{"formula": "SrPdO3", "sg": "P63mc", "xc": "HSE06", "theoretical E_gap [eV]": 3.44}
{"formula": "orthorhombic intermetallic TiNi3", "sg": "#69", "xc": "HSE06", "theoretical E_gap [eV]": 0.00}